{"compound": "HfGe2Si3N8", "space_group": "C2, monoclinic", "method": "rSCAN", "remark": "doubtful: it includes the strain energy of another functional's geometry", "heat of formation [eV per atom]": -0.8}
{"compound": "Ru2Co2Cu3Al7", "space_group": "P4mm, tetragonal", "system": "at 6 GPa", "method": "PBE", "a [Å]": 2.934, "lattice constant c [Å]": 20.32, "ρ [g/cc]": 6.640, "mean nearest-neighbour (NN) spacing [Å]": 2.510, "min. Al–1NN distance [Å]": 2.439, "first-shell Al bond distance (max.) [Å]": 2.998}